Computed values

We ran ωB97M-V/SMD//B3LYP-D4 with no outer waters on aqueous [Ta(C6H5O)(OH)5]⁻ (octahedral, singlet, ligand bound by 1 phenolic O; ligand, in any protonation state: phenolate) and found that its HOMO energy is -8.318 eV, its lowest unoccupied MO energy (orbital may be spatially diffuse) is 0.855 eV, its continuum solvation free energy ΔG_solv is -280.5 kJ mol⁻¹ and its μ (center-of-mass origin) is 7.73 D.
We ran ωB97M-V/SMD//B3LYP-D4 with no outer waters on aqueous [RhCl(OH)(H2O)4]⁺ (octahedral, singlet) and found that its HOMO energy is -9.926 eV, its lowest unoccupied MO energy (orbital may be spatially diffuse) is -0.260 eV, its continuum solvation free energy ΔG_solv is -369.7 kJ mol⁻¹ and its μ (center-of-mass origin) is 9.48 D.